{"compound": "Al3GaN4", "space_group": "Pm", "system": "silicon on the aluminum site (site 3 of 3), 1 out of 12", "method": "DFT (PBEsol)", "substitution energy [eV]": 2.70}
{"compound": "Mo2Te3S", "space_group": "Cm", "system": "two-dimensional structure, 1 monolayer", "method": "r2SCAN+rVV10", "remark": "doubtful", "ionization potential [eV]": 5.43}
{"compound": "Re3Se4Cl", "space_group": "P-1", "system": "two-dimensional structure, 2L", "method": "HSE06@PBE", "computed smallest direct gap [eV]": 2.033}
{"compound": "TaNb3N4", "space_group": "Imm2", "system": "(100) surface, 7.4 Å film", "method": "DFT (PBEsol)", "surface energy [J/m²]": 2.93}
{"compound": "Co2NiAgAl4", "space_group": "Pmmm", "method": "DFT (PBEsol)", "lattice constant a [Å]": 2.877, "lattice constant b [Å]": 5.784, "lattice constant c [Å]": 6.021}
{"compound": "BiBa4P", "space_group": "Cmcm", "method": "MACE-MPA-0 (machine-learned potential)", "volume [Å³ per atom]": 40.8}
{"compound": "(11-20)-oriented AlInP2 surface", "space_group": "R3m", "system": "film thickness 8.0 Å", "method": "DFT (r2SCAN)", "electron affinity [eV]": 3.99}
{"compound": "berndtite (tin disulfide)", "space_group": "P-3m1", "system": "two-dimensional structure, 5L", "experiment": "SnS2 (P-3m1): electron affinity 4.16 eV (single crystal, 300 K, slight surface contamination, possible band bending, XPS and IPES)", "method": "PBE+D3(BJ)", "electron affinity [eV]": 5.24}